Formula; Symmetry; System; Method; Remark; Surface energy [J/m2]
Zn2AgMg(1 0 0) surface; #119; 4.1 Å slab; r2SCAN; -; 0.87
HfZrAg2; P4mm; (110) surface, 9.7 Å film; PET-OMAD-S (machine-learned potential); -; 1.65
Co4IrRu(0 1 0) surface; #38; 5.2 Å slab; PBEsol; -; 3.15
FeMn4Ti5(1 0 1) surface; #123; 11.5 Å slab; PET-OMat-S (machine-learned potential); -; 2.28
Zn2MgO3(1 1 0) surface; #20; 12.9 Å slab; PET-OMAD-S (machine-learned potential); -; 1.79
AlZnFe2(1 0 0) surface; #119; 3.6 Å slab; r2SCAN+rVV10; -; 2.10
Ga2CuTi6(10-10) surface; #189; 6.3 Å slab; r2SCAN; -; 2.19
ZrHfCSi(1 1 0) surface; #123; 10.0 Å slab; SevenNet-0 (machine-learned potential); -; 0.65
AuVNb2(1 1 0) surface; #123; 6.8 Å slab; r2SCAN; -; 1.96
Ta4W5; I4/mmm; (101) surface, 9.1 Å film; EAM (force field); -; 2.69
ordered Ga0.5Al0.5Sb(1 1 0) surface; #122; 4.3 Å slab; LDA; doubtful: it includes the strain energy of another functional's geometry; 0.57
ordered CaCuAs0.5Sb0.5(11-20) surface; #187; 6.4 Å slab; r2SCAN; -; 1.02